Calculations on one N2 molecule in amorphous phase of LaAlO3 with r2SCAN on r2SCAN+rVV10 geometries (remark: not checked against measurements; a learned potential made the glass; in some cells a lower path may be missing, or the gas only turns or shifts at the saddle, or one of the path's saddles is unconfirmed, so the barrier may be too low, or what the saddle joins is unconfirmed, or the barrier is only a lower bound for its path, or counted from a lower form of the glass, or the top is approximate, as no saddle converged) yield a median diffusion barrier over 5 cells (highest point on the lowest-barrier path through the glass, relative to the lowest-energy site) of 2.33 eV.
Calculations on gaseous AsEt (name: ethylarsenic) with G0W0@ωB97X-D3(BJ)//ωB97X-D3(BJ) (remark: not checked against measurements) yield a binding energy of occupied level 13, counted from the highest, with levels of like energy grouped of 24.5 eV.